Computed values

La3TiSb5 [P63/mcm]
functional: r²SCAN+rVV10
rms atomic displacement of lanthanum per Cartesian direction at 0 K: 0.037 Å
rms atomic displacement of titanium per Cartesian direction at 0 K: 0.047 Å
rms atomic displacement of antimony per Cartesian direction at 0 K: 0.038 Å